{"formula": "Al3As6Ga4InSb2", "sg": "#8", "case": "[100] axis strained by +2.4%, remaining dimensions unchanged", "xc": "PBEsol", "theoretical E_g [eV]": 0.2}
{"formula": "Fe2Pb", "sg": "#164", "xc": "r²SCAN", "cell volume per atom [Å3/atom]": 16}
{"formula": "C24H12Cl6", "sg": "#2", "xc": "DD-RSH-CAM", "theoretical minimum direct band gap [eV]": 3.164}
{"formula": "Bi2K2Rb2Sn", "sg": "#166", "xc": "SCAN", "DOS near E_F (about ±0.2 eV) [states/eV per atom]": 1.018}
{"formula": "AgSe8Y5", "sg": "#82", "xc": "mBJ", "remark": "doubtful", "hole effective mass (harmonic mean over directions) [m0]": 1.488}
{"formula": "β-MgMoO4", "sg": "C2/m", "case": "+4.5% uniaxial strain along [100]", "xc": "PBEsol", "average electron effective mass [m0]": 3.02}
{"formula": "HgS5SeZn5", "sg": "#156", "xc": "PET-MAD-S 1.6 (machine-learned potential)", "cell volume per atom [Å3/atom]": 21}
{"formula": "CuGa2NiZn4", "sg": "#123", "xc": "LDA (VWN)", "remark": "doubtful", "DOS near E_F (about ±0.2 eV) [states/eV per atom]": 0.304}